DFT results

ordered In$_{0.25}$Ga$_{0.75}$S (No. 156), Zn dopant on an In site, 1/4 substitution by HSE03 (remark: doubtful) -> net spin moment of the cell 0.500 μB, largest spin moment on one atom 0.043 μB
ScGe2SbTe5 (P3m1), B substituting for Ge (site 2 of 2), 1 in 8 by rev-vdW-DF2 (remark: doubtful: the moment doesn't fit the electron count, so bands are partly filled on this k-mesh) -> net spin moment of the cell 0.781 μB, largest spin moment on one atom 0.151 μB
Ge15Si (P3m1), neutral Ge vacancy (site 6 of 15), 48-atom cell by hybrid DFT (HSE06) (remark: doubtful: the moment doesn't fit the electron count, so bands are partly filled on this k-mesh) -> net spin moment of the cell 0.995 μB, largest spin moment on one atom 0.061 μB
ordered In$_{0.75}$Al$_{0.25}$P (No. 25), neutral missing Al atom, 32 atoms per supercell by DFT-PBEsol (remark: doubtful: the moment doesn't fit the electron count, so bands are partly filled on this k-mesh) -> net spin moment of the cell 1.888 μB, largest spin moment on one atom 0.326 μB
Ag$_4$HfS$_4$ (No. 121), P dopant on a S site, 1/16 substitution by DFT-PBE (remark: doubtful) -> net spin moment of the cell 0.490 μB, largest spin moment on one atom 0.073 μB
CuMgO3 (R-3, no. 148), neutral magnesium-site vacancy, cell size N_atoms = 40 by rev-vdW-DF2+U -> net spin moment of the cell 6 μB, largest spin moment on one atom 0.743 μB
In$_5$GaN$_6$ (No. 157), Hg dopant on an In site (site 2 of 2), 1/15 substitution by hybrid DFT (HSE06) (remark: doubtful) -> net spin moment of the cell 0.250 μB, largest spin moment on one atom 0.054 μB
ordered Mg$_{0.25}$Zn$_{0.75}$O (No. 156), N dopant on an O site (site 4 of 4), 1/16 substitution by r2SCAN+D4 -> net spin moment of the cell 1 μB, largest spin moment on one atom 0.421 μB
ordered Mg$_{0.75}$Zn$_{0.25}$O (No. 221), neutral H interstitial, 32 atoms per supercell by DFT-PBE (remark: doubtful) -> net spin moment of the cell 0.410 μB, largest spin moment on one atom 0.030 μB
Mg2SiO4 (Fd-3m), Ag substituting for Mg, 1 in 16 by PBE+D4 -> net spin moment of the cell 1 μB, largest spin moment on one atom 0.336 μB
Mg$_3$Al$_2$O$_6$ (No. 160), neutral missing Mg atom (site 2 of 3), 44 atoms per supercell by DFT-PBEsol -> net spin moment of the cell 2 μB, largest spin moment on one atom 0.456 μB
K4Br3Cl (Im-3m), S substituting for Br, 1 in 12 by DFT-PBEsol -> net spin moment of the cell 1 μB